Simulation summary

PBEsol run on La-doped wurtzite GaN with La on 16.7% of cation sites, (0001) growth plane, +2% biaxial strain, one quasi-random Ga40La8N48 simulation cell, free of domain walls (remark: not checked against measurements) finished: piezoelectric constant e33 = 1.23 C/m², piezoelectric constant e31 = -0.39 C/m², piezoelectric constant e15 = -0.32 C/m², piezoelectric constant e31,f of a clamped film = -0.84 C/m²
HSE06 ΔSCF on r²SCAN+rVV10 geometries run on hydroxylated monoclinic HfO2(-111), with 2.3 terminal OH and 2.3 bridging OH per nm², N atom (in C7H11HfN; bonded to 2 C and Hf, and to Hf of the surface) of the adsorbed product of the step O-H* + O-Hf(C5H5)(NMe2)2* → (O)2Hf(C5H5)(NMe2)* + HNMe2 (earlier: HfCp(NMe2)3 binds at O-H and loses NMe2 as HNMe2), coverage 0.76 per nm² (remark: its lab check passed, but had no case like this; the product may have lower forms) finished: core-level N 1s binding energy (from the vacuum level of the adsorbate-free surface, calibrated to one measured line) = 403.16 eV
RPBE//r²SCAN+rVV10 run on hydroxylated (010) surface of β-Ga2O3 with terminal and bridging OH densities of 5.8 and 5.8 nm⁻², respectively, reaction O-H* + HfCl4 → O-HfCl3* + HCl (first ligand exchange), surface cell area 1.37 nm² (remark: r2SCAN+rVV10 missed its lab check on barriers; a higher saddle may lie on the way) finished: activation barrier (from the adsorbed state) = 1.56 eV, transition-state energy (relative to the separated reactants) = 0.70 eV, reverse barrier (from the adsorbed products) = 0.01 eV, overall barrier (largest rise from any state to a later one, desorption included) = 1.56 eV
HSE06 run on Ta3N5 [Cmcm], interstitial F, with the pure elements as reservoirs (remark: a lower state may be missing; the guest may have taken a host atom's site; not checked against measurements) finished: formation energy with Fermi level in mid gap = -1.92 eV, most stable charge with Fermi level in mid gap = 1 e, formation energy with Fermi level at valence band top (charge +3) = -4.86 eV, formation energy with Fermi level at valence band top (charge +1) = -3.06 eV
ωB97M-V//ωB97X-D3(BJ) run on dissociative electron attachment to gas-phase GeH3(CF3) forming CF3⁻ and GeH3 (remark: not checked against measurements) finished: thermochemical threshold energy at 0 K = 1.47 eV
HISS run on β-Si3N4 [P63/m], N self-interstitial (N(i)), M_tot = 1 μ_B at q = 0, M_tot = 0 μ_B at q = -1, metastable state at q = 0 (remark: this method missed its lab check) finished: transition level above valence band (0/-1) = 2.43 eV, transition level below conduction band (0/-1) = 4.20 eV
r²SCAN ΔSCF on r²SCAN+rVV10 geometries run on clean Si(100)-p(2×2) surface with asymmetric dimers, O atom (bonded to H and C) of intact adsorbed EtCOOH, 0.85 nm⁻² coverage finished: core-level O 1s binding energy (from the vacuum level of the adsorbate-free surface, calibrated to one measured line) = 537.22 eV
TASK on r²SCAN geometries run on molybdenum-doped P6₃mc ZnO with 2.08% substitution on the zinc sublattice (8.8×10²⁰ dopant atoms/cm³), non-SOC calculation, ordered array of neutral impurities, host at its undoped r2SCAN lattice constants (remark: not checked against measurements) finished: calculated mean energy of the majority-spin impurity band in the gap (above the valence band edge) = 1.17 eV, calculated bottom of the majority-spin impurity band in the gap (above the valence band edge) = 1.17 eV, calculated top of the majority-spin impurity band in the gap (above the valence band edge) = 1.17 eV, filling of the majority-spin impurity band in the gap = 100 %, share on Mo of the majority-spin impurity band in the gap = 70 %, share on Mo's neighbors of the majority-spin impurity band in the gap = 20 %